With HSE06 on r²SCAN geometries, we obtain for an In atom (neighbours O at 2.09, 2.11, 2.16 and 2.25 Å; H at 1.77 Å; nearest metal In at 3.21 Å; 1.77 Å from the defect) at interstitial H (charge -1; as H on metal; nearest metals In at 1.8 Å, Zn at 2.0 Å, In at 2.6 Å, Ga at 3.0 Å and Ga at 3.2 Å) in amorphous In-Ga-Zn oxide (In:Ga:Zn = 4:1:1) (remark: such values missed their lab check, which had only other elements; a learned potential made the glass; usually not the lowest form at this charge) a ¹¹⁵In C_Q of -372 MHz and an electric field gradient asymmetry parameter of 0.81.